{"formula": "KSrRhF6", "sg": "P312", "case": "ε_biax = +1.5% in the (11-20) plane", "xc": "DFT (LDA)", "atomic volume [Å3/atom]": 15.7}
{"formula": "TiMoS4", "sg": "R3m", "case": "uniaxially strained by -1.6% along [1-100]", "xc": "GFN1-xTB (tight binding)", "remark": "doubtful: it relaxed to a cell whose proportions differ from the given one's by over 8%", "atomic volume [Å3/atom]": 17.3}
{"formula": "rock salt titanium(III) nitride", "sg": "Fm-3m", "case": "biaxially strained by +1.5% in the (001) plane, cell otherwise fixed", "xc": "DFT-HSE06", "density of states N(E) averaged over approximately E_F ± 0.2 eV [states/eV per atom]": 0.343, "⟨v_F⟩ [10⁵ m/s]": 8.800}
{"formula": "CsMgAgS2", "sg": "Cmme", "xc": "HISS+SOC", "atomic volume [Å3/atom]": 27.9}
{"formula": "Mo2PtCo", "sg": "Pmm2", "xc": "DFT-PBEsol", "bulk elastic modulus [GPa]": 293}
{"formula": "Zr3Pd", "sg": "Pm-3n", "xc": "DFT-r2SCAN", "formation energy [eV atom⁻¹]": -0.31}
{"formula": "ordered Ba0.5Sr0.25Ca0.25S", "sg": "P2/m", "xc": "DFT-r2SCAN", "atomic volume [Å3/atom]": 29.1}
{"formula": "Mg4ZnO5", "sg": "R-3m", "case": "+1.6% biaxial strain in the (0001) plane", "xc": "DFT-r2SCAN", "mean κ_lat (T = 300 K) [W/(m K)]": 11.59, "κ_L (⊥ c, 300 K) [W/(m K)]": 13.73, "c-axis component of the lattice thermal conductivity tensor at room temperature [W/(m K)]": 7.320, "direction-averaged lattice contribution to the thermal conductivity at room temperature with every element isotopically pure [W/(m K)]": 12.05}
{"formula": "AuCuAl2O4", "sg": "P-6m2", "case": "cell parameters taken from AuCuGa2O4", "xc": "DFT-HSE06", "calculated min. direct gap [eV]": 3.198}
{"formula": "ordered HfTe0.5Se0.5", "sg": "Imma", "xc": "r²SCAN+D3(BJ)", "density of states N(E) averaged over approximately E_F ± 0.4 eV [states/eV per atom]": 0.579, "maximum zone-centre vibrational frequency of the computational cell [1/cm]": 193.9, "energy of mixing ΔE_mix (reference states: HfTe and HfSe, both in space group P4/nmm) [meV atom⁻¹]": 18.84}
{"formula": "ordered Cd0.25Zn0.75O", "sg": "P-4m2", "xc": "BLYP", "atomic volume [Å3/atom]": 13.8}
{"formula": "MgPt2Si2", "sg": "C2/m", "xc": "DFT-HSE06", "density of states N(E) averaged over approximately E_F ± 0.2 eV [states/eV per atom]": 0.228, "shear modulus (VRH average) [GPa]": 63.89, "E_VRH [GPa]": 167.6, "ν_H": 0.311, "polycrystalline longitudinal sound velocity [km s⁻¹]": 4.946, "transverse elastic wave velocity in the polycrystal [km s⁻¹]": 2.589}